First-principles data

K3DyOs2O9 (space group P-3m1) by r²SCAN => main component V_zz of the EFG tensor at Os -1.30 ×10²¹ V/m², electric field gradient asymmetry η at the osmium nucleus 0.00, magnitude of the Os quadrupole coupling constant 27.1 MHz, highest ν_NQR(Os) 13.6 MHz
Mg₂IrAu (space group I4/mmm, no. 139) by r²SCAN => main component V_zz of the EFG tensor at Ir 17.7 ×10²¹ V/m², electric field gradient asymmetry η at the iridium nucleus 0.00
LaPtCu (space group P6₃/mmc, no. 194) by r²SCAN => main component V_zz of the EFG tensor at Pt 24.1 ×10²¹ V/m², electric field gradient asymmetry η at the platinum nucleus 0.00
SrRhPtGe₂ (space group P4/nmm, no. 129) by r²SCAN => main component V_zz of the EFG tensor at Rh 1.05 ×10²¹ V/m²
SrAu₃Sc₄O₁₂ (space group Im3̄, no. 204) by r²SCAN => main component V_zz of the EFG tensor at Au -7.28 ×10²¹ V/m², electric field gradient asymmetry η at the gold nucleus 0.96, magnitude of the Au quadrupole coupling constant 96.3 MHz, highest ν_NQR(Au) 55.0 MHz
Ba2SrCaPt (space group P4/mmm) by r²SCAN => main component V_zz of the EFG tensor at Pt -7.88 ×10²¹ V/m², electric field gradient asymmetry η at the platinum nucleus 0.00
RhPt₆Au (space group P4/mmm, no. 123) by r²SCAN => main component V_zz of the EFG tensor at Au 3.15 ×10²¹ V/m², electric field gradient asymmetry η at the gold nucleus 0.00, magnitude of the Au quadrupole coupling constant 41.6 MHz, highest ν_NQR(Au) 20.8 MHz
LaNi₃PtB (space group P6/mmm, no. 191) by r²SCAN => main component V_zz of the EFG tensor at Pt -17.7 ×10²¹ V/m², electric field gradient asymmetry η at the platinum nucleus 0.00
AuP₃ (space group Pmmn, no. 59) by r²SCAN => main component V_zz of the EFG tensor at Au -7.68 ×10²¹ V/m², electric field gradient asymmetry η at the gold nucleus 0.87, magnitude of the Au quadrupole coupling constant 102 MHz, highest ν_NQR(Au) 56.8 MHz
Zr₄IrPt (space group P4/mcc, no. 124) by r²SCAN => main component V_zz of the EFG tensor at Ir -23.3 ×10²¹ V/m², electric field gradient asymmetry η at the iridium nucleus 0.00
CaPt₂Si (space group P6₂22, no. 180) by r²SCAN => main component V_zz of the EFG tensor at Pt 26.6 ×10²¹ V/m², electric field gradient asymmetry η at the platinum nucleus 0.56
CrNi₃Pd₄ (space group C2/m, no. 12) by r²SCAN => main component V_zz of the EFG tensor at Cr -1.13 ×10²¹ V/m², electric field gradient asymmetry η at the chromium nucleus 0.01, magnitude of the Cr quadrupole coupling constant 4.11 MHz, highest ν_NQR(Cr) 2.06 MHz
Ba₄SrAu₂O₈ (space group I4/mmm, no. 139) by r²SCAN => main component V_zz of the EFG tensor at Au 18.3 ×10²¹ V/m², electric field gradient asymmetry η at the gold nucleus 0.00, magnitude of the Au quadrupole coupling constant 242 MHz, highest ν_NQR(Au) 121 MHz
CeIrAlH₂ (space group P6₃/mmc, no. 194) by r²SCAN => main component V_zz of the EFG tensor at Ir -5.79 ×10²¹ V/m², electric field gradient asymmetry η at the iridium nucleus 0.20, magnitude of the Ir quadrupole coupling constant 114 MHz, highest ν_NQR(Ir) 57.5 MHz
Y3NiSe2 (space group Immm) by r²SCAN => main component V_zz of the EFG tensor at Ni -4.37 ×10²¹ V/m², electric field gradient asymmetry η at the nickel nucleus 0.16, magnitude of the Ni quadrupole coupling constant 17.1 MHz, highest ν_NQR(Ni) 8.59 MHz, main component V_zz of the EFG tensor at Se 2.99 ×10²¹ V/m², electric field gradient asymmetry η at the selenium nucleus 0.48
K₃OsO₄(OH)₂ (space group P2₁/m, no. 11) by r²SCAN => main component V_zz of the EFG tensor at Os -12.3 ×10²¹ V/m², electric field gradient asymmetry η at the osmium nucleus 0.64, magnitude of the Os quadrupole coupling constant 256 MHz, highest ν_NQR(Os) 136 MHz